hexagonal InScO3 in P6_3/mmc (+1.5% biaxial strain parallel to (0001)) was studied in MACE-MPA-0 (machine-learned potential), where its energy relative to the unstrained cell equals 5.478 meV/atom and its mean in-plane stress, positive in tension equals 4.317 GPa. trigonal Al3P2As in P3m1 (+1.5% [0001] uniaxial strain) was studied in DFT (PBE), where its energy relative to the unstrained cell equals 2.060 meV/atom and its uniaxial stress, positive in tension equals 2.049 GPa. monoclinic ordered Sn0.5Ge0.5O2 in P2_1/c ((001)-plane biaxial strain: +1%, cell clamped out of plane) was studied in PET-OMat-S (machine-learned potential), where its energy relative to the unstrained cell equals 2.635 meV/atom and its mean in-plane stress, positive in tension equals 3.691 GPa. orthorhombic Ba2PbTiO6 in Pmm2 (-1.2% [100] uniaxial strain) was studied in PET-OMAD-S (machine-learned potential), where its energy relative to the unstrained cell equals 1.345 meV/atom and its uniaxial stress, positive in tension equals -2.547 GPa. orthorhombic ordered W0.75Mo0.25SeTe in Pmm2 (-2% [001] uniaxial strain) was studied in PBE+D3(BJ), where its energy relative to the unstrained cell equals 4.512 meV/atom and its uniaxial stress, positive in tension equals -3.207 GPa. gamma-HMnO2 (under +2.25% shear between [100] and [010]) was studied in CHGNet 0.3.0 (machine-learned potential), where its energy relative to the unstrained cell equals 0.520 meV/atom and its shear stress equals 0.834 GPa. monoclinic SnSi6C3 in Cm (under +1.8% shear between [100] and [010]) was studied in PET-OMAD-S (machine-learned potential), where its energy relative to the unstrained cell equals 0.825 meV/atom and its shear stress equals 1.073 GPa. Al4HfZrC5 in R3m (-0.8% biaxial strain in the (0001) plane) was studied in MACE-MPA-0 (machine-learned potential), where its energy relative to the unstrained cell equals 2.251 meV/atom and its mean in-plane stress, positive in tension equals -3.841 GPa. MnRuPt3Ni3 in P4mm (+3% biaxial strain in the (001) plane) was studied in SevenNet-0 (machine-learned potential) (remark: doubtful: it relaxed to a cell whose proportions differ from the given one's by over 8%), where its energy relative to the unstrained cell equals 6.261 meV/atom and its mean in-plane stress, positive in tension equals 2.777 GPa. Within EAM (force field), monoclinic Ni2Cu3Al in Pm (+1.2% biaxial strain parallel to (001)) is found to have an energy relative to the unstrained cell of 2.008 meV/atom and a mean in-plane stress, positive in tension of 2.097 GPa. K6Si2O7 in P21/c (+2.4% uniaxial strain along [010], other dimensions held) was studied in r2SCAN meta-GGA, where its energy relative to the unstrained cell equals 2.519 meV/atom and its uniaxial stress, positive in tension equals 1.934 GPa. HfZrCN in R3m (-1.5% biaxial strain in the (0001) plane) was studied in SevenNet-l3i5 (machine-learned potential), where its energy relative to the unstrained cell equals 8.175 meV/atom and its mean in-plane stress, positive in tension equals -7.202 GPa. Ga4AlP2As3 in R3m (-2.25% biaxial strain in the (0001) plane) was studied in PET-OMat-S+D3(BJ) (machine-learned potential), where its energy relative to the unstrained cell equals 11.78 meV/atom and its mean in-plane stress, positive in tension equals -4.013 GPa. Within DFT (PBEsol), orthorhombic K3Ca2SbO6 in Fddd (under +3.38% shear between [001] and [010]) is found to have an energy relative to the unstrained cell of 2.194 meV/atom and a shear stress of 1.398 GPa. orthorhombic RhIrO4 in Cmmm (+1.6% [001] uniaxial strain, lateral dimensions fixed) was studied in DFT (PBEsol) (remark: doubtful), where its energy relative to the unstrained cell equals 5.025 meV/atom. Within GFN1-xTB (tight binding), trigonal CoNi2Si6 in P-3m1 (under +2.25% shear between [1-100] and [0001]) is found to have an energy relative to the unstrained cell of 0.304 meV/atom and a shear stress of 0.310 GPa. Within GFN1-xTB (tight binding), monoclinic CoNi3Si8 in C2/m (+1% [010] uniaxial strain) is found to have an energy relative to the unstrained cell of 0.283 meV/atom and a uniaxial stress, positive in tension of 0.608 GPa. hexagonal CaHgOS in P6_3mc (+1.6% biaxial strain parallel to (0001)) was studied in r2SCAN meta-GGA, where its energy relative to the unstrained cell equals 3.507 meV/atom and its mean in-plane stress, positive in tension equals 1.740 GPa. Within DFT (PBEsol), tetragonal AgCu in P4/mmm (+3% [001] uniaxial strain) (remark: doubtful: the k-mesh, or the interpolation on it, may be too coarse) is found to have an energy relative to the unstrained cell of 2.090 meV/atom and a uniaxial stress, positive in tension of 2.425 GPa. HfSnO4 in Cmmm (+2.4% uniaxial strain along [001], other dimensions held) was studied in DFT (PBEsol), where its energy relative to the unstrained cell equals 8.950 meV/atom and its uniaxial stress, positive in tension equals 9.900 GPa. Within DFT (PBE), tetragonal Na6AsPSe8 in P-4 (+0.75% biaxial strain parallel to (001)) is found to have an energy relative to the unstrained cell of 0.224 meV/atom and a mean in-plane stress, positive in tension of 0.238 GPa. Within DFT (PBEsol), cubic ordered Cd0.75Zn0.25S in P-43m (+0.5% biaxial strain parallel to (001)) is found to have an energy relative to the unstrained cell of 0.204 meV/atom and a mean in-plane stress, positive in tension of 0.284 GPa. orthorhombic AlB2N3 in Cmc2_1 (-0.8% biaxial strain parallel to (010)) was studied in MACE-MPA-0 (machine-learned potential), where its energy relative to the unstrained cell equals 1.669 meV/atom and its mean in-plane stress, positive in tension equals -4.577 GPa. tetragonal ReMoO6 in P4/mmm (+2% [100] uniaxial strain) was studied in DFT (PBEsol) (remark: doubtful), where its energy relative to the unstrained cell equals 9.615 meV/atom. Within GFN1-xTB (tight binding), monoclinic Ga4Al3As7 in Cm ((100)-plane biaxial strain: +2.4%, cell clamped out of plane) is found to have an energy relative to the unstrained cell of 10.65 meV/atom and a mean in-plane stress, positive in tension of 2.903 GPa. tetragonal Ru4RhCoAl6 in P4mm ((001)-plane biaxial strain: +2.25%, cell clamped out of plane) was studied in DFT (PBE), where its energy relative to the unstrained cell equals 18.49 meV/atom and its mean in-plane stress, positive in tension equals 9.049 GPa. Within GFN1-xTB (tight binding), rock-salt lead monotelluride in Fm-3m (-1% biaxial strain parallel to (001)) is found to have an energy relative to the unstrained cell of 5.978 meV/atom and a mean in-plane stress, positive in tension of -3.228 GPa. Within SevenNet-l3i5 (machine-learned potential), orthorhombic TaIr3O8 in Cmmm (-0.75% [001] uniaxial strain) is found to have an energy relative to the unstrained cell of 0.546 meV/atom and a uniaxial stress, positive in tension of -2.029 GPa. Within PET-MAD-S 1.6 (machine-learned potential), rhombohedral Al2NP in R3m (+1.5% biaxial strain parallel to (0001)) is found to have an energy relative to the unstrained cell of 4.722 meV/atom and a mean in-plane stress, positive in tension of 3.292 GPa. A 2D form of tungsten(IV) selenide (WSe2) (+3% in-plane biaxial strain) was studied in DFT (PBE), where its energy relative to the unstrained cell equals 23.56 meV/atom and its mean in-plane stress, positive in tension equals 3.779 N/m. monoclinic GeSi2N4 in P2_1/m (-1% biaxial strain parallel to (001)) was studied in DFT (PBEsol) (remark: doubtful), where its energy relative to the unstrained cell equals 3.239 meV/atom. Within revPBE, a 2D form of ordered GaTe0.5Se0.5 (+1% in-plane biaxial strain) is found to have an energy relative to the unstrained cell of 2.154 meV/atom and a mean in-plane stress, positive in tension of 0.741 N/m.